RPBE predicts that Zn on the Al site at the (101)[010] symmetric tilt grain boundary of θ-CuAl$_{2}$ (1.08 at/nm² of solute) (remark: not checked against measurements; a lower structure of the clean boundary exists) has a segregation energy from the same sort of site in bulk CuAl2 (negative if bound) (most stable site) of -0.18 eV.